{"formula": "CdZn2Bi2", "sg": "P-3m1", "xc": "LDA", "remark": "doubtful: it includes the strain energy of another functional's geometry", "formation energy per atom [eV/atom]": 0.2}
{"formula": "LuScNi2Al4", "sg": "Amm2", "case": "1 + 1 superlattice", "xc": "PBEsol", "density of states within about 0.4 eV of the Fermi energy [states/eV per atom]": 0.447}
{"formula": "Ir4In3Pb3", "sg": "P2/c", "case": "2 + 2 superlattice", "xc": "PBEsol", "Debye temperature Θ_D from the average sound velocity [K]": 195.6}
{"formula": "MoCoNi3", "sg": "Cm", "xc": "HSE06", "remark": "doubtful: it includes the strain energy of another functional's geometry", "formation energy per atom [eV/atom]": 0.1}
{"formula": "CaCuAuSn2", "sg": "P2/m", "case": "1 + 1 superlattice", "xc": "HSE06", "density of states within about 0.4 eV of the Fermi energy [states/eV per atom]": 0.313}
{"formula": "CaYPd4Si2P2", "sg": "Pmn21", "case": "2 + 2 superlattice", "xc": "SevenNet-l3i5 (machine-learned potential)", "bulk elastic modulus [GPa]": 125}
{"formula": "Zr8MnNi", "sg": "C2/m", "case": "1 + 1 superlattice", "xc": "r2SCAN", "density of states within about 0.4 eV of the Fermi energy [states/eV per atom]": 1.108}
{"formula": "Ca2GeSiN4", "sg": "I-4", "xc": "r2SCAN", "V/N [A^3/atom]": 13}
{"formula": "VZnAlGa", "sg": "Pmm2", "case": "2 + 2 superlattice", "xc": "r2SCAN", "ρ [g/cm3]": 6.233, "mean nearest-neighbour (NN) spacing [Å]": 2.585, "length of lattice vector a [Å]": 3.649, "length of lattice vector b [Å]": 3.661, "length of lattice vector c [Å]": 8.497, "average distance between Ga and its 12 nearest neighbours [Å]": 2.737}
{"formula": "CsPbAs", "sg": "R3m", "xc": "HSE06", "length of lattice vector a [Å]": 4.378, "length of lattice vector c [Å]": 20.69, "ρ [g/cm3]": 6.020, "mean nearest-neighbour (NN) spacing [Å]": 3.063, "average distance between As and its 3 nearest neighbours [Å]": 2.847}
{"formula": "K2Ga2O2TeS", "sg": "Pmm2", "case": "2 + 2 superlattice", "xc": "r2SCAN", "V/N [A^3/atom]": 23}
{"formula": "Co2Ni2SnSi", "sg": "Pmc21", "case": "1 + 1 superlattice", "xc": "MS1", "remark": "doubtful: it includes the strain energy of another functional's geometry", "formation energy per atom [eV/atom]": -0.2}
{"formula": "Ag2SnAsSe2S2", "sg": "P1", "case": "2 + 2 superlattice", "xc": "r2SCAN", "remark": "doubtful: the cells may differ in a second way, such as a distortion that only some of them made, so their differences needn't come from the stated change", "density of states within about 0.4 eV of the Fermi energy [states/eV per atom]": 0.333}
{"formula": "PdNiSi", "sg": "P4/nmm", "xc": "N12", "density of states within about 0.4 eV of the Fermi energy [states/eV per atom]": 0.194}
{"formula": "SiGeS2Se2", "sg": "C2/m", "case": "1 + 1 superlattice", "xc": "r²SCAN+D3(BJ)", "directionally averaged hole effective mass (harmonic mean) [m0]": 1.437}
{"formula": "BaLaLuO2", "sg": "P4/mmm", "case": "1 + 1 superlattice", "xc": "SevenNet-0 (machine-learned potential)", "G_VRH [GPa]": 9.83, "Young's modulus E in the Hill approximation [GPa]": 27.21, "VRH Poisson's ratio": 0.385, "longitudinal sound velocity v_l (polycrystalline) [km/s]": 2.987, "polycrystalline transverse sound velocity [km/s]": 1.294, "Debye temperature Θ_D from the average sound velocity [K]": 144.4}